DFT results

r2SCAN meta-GGA gives monoclinic La$_{3}$SbBiAs (space group C2/c) (pressurized to 1.5 GPa) an average DOS within approximately ±0.4 eV of the Fermi level of 0.128 states/eV per atom.
PBEsol+SOC gives PtPdCo2Ni2 (space group Imm2) an average DOS within approximately ±0.4 eV of the Fermi level of 1.444 states/eV per atom, a maximum local spin moment of 1.842 μ_B and a max. abs. orbital moment on a single atom of 0.120 μ_B.
optB88-vdW gives orthorhombic ScVO$_{2}$Br$_{2}$ (space group Pmm2) an average DOS within approximately ±0.4 eV of the Fermi level of 0.434 states/eV per atom, a spin polarization near E$_{F}$ of 99.99 % and a maximum local spin moment of 1.846 μ_B.
DFT-LDA predicts that AuS2 (space group Pa-3) has an average DOS within approximately ±0.4 eV of the Fermi level of 0.426 states/eV per atom.
BLYP predicts that monoclinic Ag$_{3}$CuIn$_{2}$ (space group Pm) (remark: doubtful) has an average DOS within approximately ±0.4 eV of the Fermi level of 0.254 states/eV per atom.
HSE06 hybrid DFT predicts that monoclinic HfTaNb$_{7}$ (space group Cm) has an average DOS within approximately ±0.4 eV of the Fermi level of 1.103 states/eV per atom and an energy relative to the composition-weighted average of Ta$_{2}$Nb$_{7}$ and Hf$_{2}$Nb$_{7}$ in their C2/m forms of 8.172 meV per atom.
DFT-LDA gives tetragonal Zr$_{2}$Sn (space group P4/nmm) an average DOS within approximately ±0.4 eV of the Fermi level of 0.839 states/eV per atom.
WC predicts that hexagonal Ti$_{2}$MoAlC$_{2}$ (space group P6$_{3}$mc) has an average DOS within approximately ±0.4 eV of the Fermi level of 0.356 states/eV per atom.
r2SCAN meta-GGA gives monoclinic Au$_{6}$As$_{3}$Te$_{2}$Se (space group Cm) an average DOS within approximately ±0.4 eV of the Fermi level of 0.354 states/eV per atom, an arithmetic mean of the Voigt and Reuss shear moduli of 16.28 GPa, a modulus of elasticity (Hill average) of 40.58 GPa, a Poisson's ratio ν$_{H}$ in the Hill approximation of 0.246, a polycrystalline longitudinal sound velocity of 2.142 km/s and a v$_{t}$ (polycrystal) of 1.243 km/s.
r2SCAN meta-GGA predicts that orthorhombic Sc$_{4}$ZnCd$_{3}$Sn$_{4}$ (space group Imm2) (remark: doubtful: it relaxed to a cell whose proportions differ from the given one's by over 8%) has an average DOS within approximately ±0.4 eV of the Fermi level of 0.416 states/eV per atom, a frequency of the highest optical mode at Γ in the computed cell of 222.8 cm^-1 and an energy relative to the composition-weighted average of ScZnSn and ScCdSn in their P63/mmc forms of 3.126 meV per atom.
optB88-vdW gives PtMn (space group P4/mmm) (+2.25% biaxial strain in the (110) plane, other dimensions held) an average DOS within approximately ±0.4 eV of the Fermi level of 0.561 states/eV per atom, a maximum local spin moment of 3.644 μ_B, an E$_{strained}$ − E$_{unstrained}$ of 16.93 meV per atom and a mean in-plane normal stress in the tension-positive convention of 7.847 GPa. As measured, unstrained PtMn (tetragonal, P4/mmm) has an ordered moment of 4.3 μB (for Mn, 290 K).
GGA-PBEsol predicts that TaAl2 (space group P4/mmm) has an average DOS within approximately ±0.4 eV of the Fermi level of 0.636 states/eV per atom and a frequency of the highest optical mode at Γ in the computed cell of 355.3 cm^-1.
DFT-LDA gives trigonal Hf$_{2}$ZrTiSe$_{8}$ (space group P3m1) an average DOS within approximately ±0.4 eV of the Fermi level of 0.236 states/eV per atom.
GGA-PBEsol gives AuAgSn (space group Imm2) an average DOS within approximately ±0.4 eV of the Fermi level of 0.329 states/eV per atom, a frequency of the highest optical mode at Γ in the computed cell of 163.9 cm^-1, a Drude plasma energy ħω_p averaged over directions of 6.813 eV and an orientationally averaged ρλ figure of merit of 11.40 10⁻¹⁶ Ω m².
HSE06 hybrid DFT gives HfNbPd (space group P4/nmm) an average DOS within approximately ±0.4 eV of the Fermi level of 0.617 states/eV per atom.
LAK gives Ca2IrAgN (space group P4/mmm) an average DOS within approximately ±0.4 eV of the Fermi level of 0.362 states/eV per atom.
GGA-PBEsol predicts that tetragonal V$_{2}$SiO$_{5}$ (space group I4$_{1}$/amd) ([001] axis strained uniaxially by -4.5%) has an average DOS within approximately ±0.4 eV of the Fermi level of 0.587 states/eV per atom, a spin polarization near E$_{F}$ of 78.70 %, a maximum local spin moment of 1.442 μ_B, an E$_{strained}$ − E$_{unstrained}$ of 12.06 meV per atom and a uniaxial stress (tension positive) of -7.686 GPa.
DFT-LDA gives monoclinic V$_{4}$CrFe$_{3}$ (space group C2) an average DOS within approximately ±0.4 eV of the Fermi level of 1.177 states/eV per atom.
r2SCAN+D4 gives half-Heusler magnesium silver antimonide an average DOS within approximately ±0.4 eV of the Fermi level of 0.117 states/eV per atom.
WC gives monoclinic Rh$_{5}$Pb (space group P2/m) an average DOS within approximately ±0.4 eV of the Fermi level of 1.313 states/eV per atom.
BEEF-vdW predicts that ScPdAg (space group Fmm2) has an average DOS within approximately ±0.4 eV of the Fermi level of 0.556 states/eV per atom.
r2SCAN+rVV10 gives orthorhombic TaCu$_{2}$Al (space group Cmmm) an average DOS within approximately ±0.4 eV of the Fermi level of 0.462 states/eV per atom.
r2SCAN meta-GGA predicts that Cu2Co2PtNi (space group P4/mmm) has an average DOS within approximately ±0.4 eV of the Fermi level of 0.821 states/eV per atom, a spin polarization near E$_{F}$ of -54.09 % and a maximum local spin moment of 2.057 μ_B.
GGA-PBEsol gives tetragonal BaMg$_{3}$La$_{2}$ (space group P4/mmm) an average DOS within approximately ±0.4 eV of the Fermi level of 0.994 states/eV per atom.
HSE06 hybrid DFT gives Ti3NbV2Bi2 (space group I4mm) an average DOS within approximately ±0.4 eV of the Fermi level of 0.602 states/eV per atom, a frequency of the highest optical mode at Γ in the computed cell of 268.7 cm^-1 and an energy relative to the composition-weighted average of Ti$_{2}$VBi and Nb$_{2}$VBi in their P4/mmm forms of -9.417 meV per atom.
HISS predicts that hexagonal niobium diboride has an average DOS within approximately ±0.4 eV of the Fermi level of 0.276 states/eV per atom.
optB88-vdW predicts that monoclinic Cd$_{7}$S$_{2}$Se$_{2}$Te$_{3}$ (space group C2/m) has an average DOS within approximately ±0.4 eV of the Fermi level of 0.264 states/eV per atom.
HSE06 hybrid DFT predicts that monoclinic Y$_{6}$Ge$_{3}$Se$_{2}$S (space group C2/m) has an average DOS within approximately ±0.4 eV of the Fermi level of 0.163 states/eV per atom, a frequency of the highest optical mode at Γ in the computed cell of 219.5 cm^-1 and an energy relative to the composition-weighted average of Y$_{2}$GeSe and Y$_{2}$GeS in their R-3m forms of 3.607 meV per atom.
GGA-PBEsol predicts that orthorhombic LaCo$_{2}$Si$_{2}$ (space group Fmmm) (remark: doubtful: it relaxed to a cell whose proportions differ from the given one's by over 8%) has an average DOS within approximately ±0.4 eV of the Fermi level of 0.775 states/eV per atom and a frequency of the highest optical mode at Γ in the computed cell of 388.0 cm^-1.
DFT-LDA predicts that trigonal Ga$_{6}$N$_{2}$P$_{3}$As (space group P3m1) (+1% (0001) biaxial strain) has an average DOS within approximately ±0.4 eV of the Fermi level of 0.064 states/eV per atom, an E$_{strained}$ − E$_{unstrained}$ of 2.217 meV per atom and a mean in-plane normal stress in the tension-positive convention of 2.054 GPa.
HSEsol predicts that cubic Ru$_{4}$Zr$_{3}$Ge (space group Im-3m) has an average DOS within approximately ±0.4 eV of the Fermi level of 0.120 states/eV per atom, an arithmetic mean of the Voigt and Reuss shear moduli of 113.4 GPa, a modulus of elasticity (Hill average) of 291.1 GPa, a frequency of the highest optical mode at Γ in the computed cell of 270.2 cm^-1, an energy relative to the composition-weighted average of RuGe and RuZr in their Pm-3m forms of -73.17 meV per atom and a Poisson's ratio ν$_{H}$ in the Hill approximation of 0.284.
r2SCAN meta-GGA predicts that tetragonal W$_{2}$Nb$_{2}$Si$_{7}$Ge (space group I4mm) has an average DOS within approximately ±0.4 eV of the Fermi level of 0.228 states/eV per atom.